Simulation summary

- Al5P3As2 [Cm]: GGA-PBEsol calculated min. direct gap 1.635 eV
- orthorhombic F₆NO₂Pt [No. 65], at 6 GPa: optPBE-vdW DOS near EF (about ±0.2 eV) 0.654 states/eV per atom, spin polarization near the Fermi level -64.64 %, maximum atom-resolved spin moment 0.436 μ_B
- tetragonal BiIn₃P₂ [No. 119]: PBEsol+D3(BJ) (remark: doubtful: it includes the strain energy of another functional's geometry) E_f 0.01 eV per atom
- Mg2CdZnSe4 [P-42m]: MGGAC electron band mass 0.21 m₀